formula; space group; system; theory; remark; isotropic ²⁹Si hyperfine coupling a [MHz]; axial ²⁹Si hyperfine coupling b (A∥ = a + 2b) [MHz]
diamond cubic Si; Fd-3m; In on Si's site next to interstitial Ni, charge 0, spin 1/2, about Cs symmetry, nucleus: Si with 4 Si at 2.34 to 2.36 Å, 4.51 Å from the atom with the most spin, mean of 2 alike; r²SCAN on HSE06 geometries; "rough, as it's sensitive to the k-mesh; the isotropic part lacks core polarization"; -5.33; -2.29
4H-SiC; -; complex of a silicon-on-carbon antisite and fluorine substituting for carbon, 4H polytype, charge 0, spin 1/2, on the quasi-cubic site of C and the quasi-cubic site of C, about C1 symmetry, nucleus: Si with 4 C at 1.85 to 1.90 Å, 2.97 Å from the atom with the most spin; HSE06; the isotropic part lacks core polarization; -24.5; -1.06